Se (C2/m), at 4 GPa / r²SCAN+D3(BJ) / d<sub>max</sub> from Se to its first coordination shell 2.150 Å / dilatation ΔV/V -18.29 %